Calculated properties

compound & case & theory & remark & activation energy from the adsorbed state [eV] \\
\hline
low-cristobalite SiO2(101) carrying 4.9 single silanol (≡Si–OH) sites per nm² & etch step (*CH2)(*O)2SiF + HF(g) + NH3(g) → (*CH2)(*O)SiF2 + *OH + NH3(g) (HF breaking the Si-O back bond, with NH3 as the proton's relay; CH2 in place of one of the site's O neighbours), supercell cross-section 1.63 nm² & HSE06-D3(BJ)//r2SCAN+rVV10 with a ωB97M-V cluster correction & r2SCAN+rVV10 missed its lab check on barriers; a lower adsorbed state, with the proton already passed, may exist & 1.03 \\